Computed values

Within HSE06, S on Si's site next to interstitial C in diamond cubic Si (Fd-3m) (charge +1, spin 1/2, about Cs symmetry, nucleus: Si with 4 Si at 2.35 Å, 5.43 Å from the atom with the most spin, mean of 2 alike) is found to have a site spin magnetisation (Voronoi-cell integration) of 0.009 electrons, a local s-channel spin population (PAW-sphere projection) of 0.001 electrons and a p-projected spin magnetization within the atom's PAW sphere of 0.003 electrons.
Si-site B in 3C-SiC (F$\bar{4}$3m) (3C polytype, charge 0, spin 1/2, about C3v symmetry, nucleus: Si with 4 C at 1.89 Å, 3.47 Å from the atom with the most spin, mean of 3 alike) was studied in DD-PBE0 on HSE06 geometries, where its site spin magnetisation (Voronoi-cell integration) equals -0.001 electrons.
Within PBEsol on HSE06 geometries, a vacancy of Hf next to a vacancy of O in HfO2 (Pca21) (charge -1, spin 1/2, on the O site with 3 Hf at a mean 2.10 Å, about C1 symmetry, nucleus: Hf with 7 O at 2.06 to 2.25 Å, 3.79 Å from the atom with the most spin) (remark: this charge is never the stable one; the electron may be partly the host's own) is found to have a site spin magnetisation (Voronoi-cell integration) of 0.004 electrons.
Within r2SCAN on HSE06 geometries, N-site O neighboring Si-site C in β-Si$_3$N$_4$ (charge 0, spin 1/2, on the N site with 3 Si at a mean 1.73 Å, about Cs symmetry, nucleus: N with 1 C at 1.44 Å and 2 Si at 1.77 Å, 1.44 Å from the atom with the most spin) is found to have a site spin magnetisation (Voronoi-cell integration) of 0.066 electrons.
Within r2SCAN on HSE06 geometries, B on Si's site in α-quartz SiO2 (P3221) (charge +1, spin 1, about C2 symmetry, nucleus: Si with 4 O at 1.60 to 1.63 Å, 3.87 Å from the atom with the most spin, mean of 2 alike) (remark: a lower, rearranged state exists; HSE06, which gave the structure, may spread the hole too far) is found to have a site spin magnetisation (Voronoi-cell integration) of -0.001 electrons.